Calculations on Sc2InAlN4 (space group R-3m) (+1.5% biaxial strain in the (0001) plane) with DFT-PBEsol yield a strain-induced change in total energy of 6.992 meV/atom and an average in-plane normal stress (+ tensile, − compressive) of 6.953 GPa.
With DFT-r2SCAN, we obtain for CaMgC3 (space group Pmn2_1) an a of 3.942 Å, a lattice parameter b of 5.733 Å, a lattice constant c of 6.453 Å, a mass density of 2.286 g/cm³ and a mean distance to the closest neighbouring atom of 1.708 Å.